Simulation summary

HSE06 on r²SCAN geometries predicts that an In atom (bonded to 5 O and 1 H; to 6 O without the defect; 1.86 Å from the defect) at an O vacancy holding one H (charge +1; as H on metal; the missing O was bonded to 2 In and 2 Ga; nearest metals In at 1.9 Å, Ga at 2.0 Å, In at 2.1 Å, Ga at 2.9 Å and Ga at 3.6 Å) in non-crystalline In-Ga oxide of metal composition In:Ga = 2:1 (remark: such values missed their lab check, which had only other elements; a learned potential made the glass; includes a lasting rearrangement of the glass) has a ¹¹⁵In quadrupolar coupling constant C_Q of 157 MHz. r²SCAN with semicore states predicts that an In atom (bonded to 5 O at 2.01 to 2.26 Å) in non-crystalline In-Zn oxide of metal composition In:Zn = 5:1 (defect-free quenched configuration #5) (remark: such values missed their lab check, which had only other elements; a learned potential made the glass; the sign means little, as η is near 1) has a ¹¹⁵In quadrupolar coupling constant C_Q of 257 MHz.